We ran rev-vdW-DF2 on the band of the symmetric C-H stretch of CH3 bonded to N (2 modes per cell) at the reacting site before the step O-Hf(C5H5)(NMe2)(OH)* + H2O → O-Hf(C5H5)(OH)2* + HNMe2 (earlier: HfCp(NMe2)3 binds at O-H and loses NMe2 as HNMe2, then H2O replaces the grafted group's NMe2 with OH, releasing HNMe2) on α-cristobalite SiO2(101) surface with 4.9 single silanol groups per nm² (1.6 nm² cell) (remark: not checked against measurements) and found that its IR intensity per cell with the field normal to the surface is 80 km/mol.